the β-platinum(II) iodide(010) surface (12.8 Å film) was studied in DFT-PBEsol, where its ionization energy equals 5.50 eV. Within PBE+D3(BJ), WNbS2Se2 (space group P3m1) is found to have a density of states within about 0.4 eV of the Fermi energy of 0.382 states/eV per atom. The (110) surface of IrCuAl2 (space group Cmme) (6.5 Å film) was studied in rev-vdW-DF2, where its WF equals 5.06 eV. Within MACE-MPA-0 (machine-learned potential), NaLiTaNbO6 (space group R3, #146) is found to have a bulk modulus K of 91 GPa. A Te substitutional on I (TeI) in bismuth selenoiodide (BiSeI) (space group Pnma, #62) (1 in 8) was studied in r2SCAN+D3(BJ), where its a-axis length equals 8.822 Å, its lattice parameter b equals 4.242 Å, its lattice parameter c equals 10.59 Å, its mean distance between the dopant and its 2 nearest neighbours equals 3.124 Å and its relative change in volume per atom equals -0.589 %. The (111) surface of Al (space group Fm-3m) (11.7 Å film) was studied in DFT-PBEsol, where its density of states within about 0.2 eV of the Fermi energy equals 0.476 states/eV per atom. GaAl3PSb3 (space group Amm2, #38) was studied in PET-MAD-S 1.6 (machine-learned potential), where its volume equals 26.9 Å³/atom. Within SevenNet-l3i5 (machine-learned potential), SnHf2SiO8 (space group P-1, #2) is found to have an isotropic aggregate VS of 3.668 km s⁻¹ and a Debye temperature from elastic constants of 541.1 K.